formula & case & method & remark & E_ads (negative for stable adsorption) [eV] \\
\hline
HNO3 adsorbed on α-cristobalite SiO2(101) with 4.9 × 10¹⁴ single silanols per cm² & coverage 0.61 per nm², intact & ωB97M-V//r²SCAN+rVV10 & the same calculation in r2SCAN+rVV10 missed its lab check & -0.71 \\